## reaction Ru(EtCp)2* → Ru(cyclo[C(CHCH3)CHCHCHCH])(EtCp)* + H* on Al-terminated RuAl(100) precovered with 1.9 (EtCp) per nm², in-plane cell area 1.61 nm²
RPBE//rev-vdW-DF2 results
remark: the layer has a lower arrangement that the search missed; the layer rearranges into a higher form than its reference, and a lower one may exist; the search may have missed a lower arrangement of the layer; the reactant is unbound in this method, so this means little
activation barrier relative to the adsorbed reactant: 2.62 eV

## the reaction AlCl2* → AlCl* + Cl* on Al-terminated NiAl(100)
optB88-vdW//rev-vdW-DF2 results
remark: the same calculation in rev-vdW-DF2 missed its lab check
activation barrier relative to the adsorbed reactant: 0.12 eV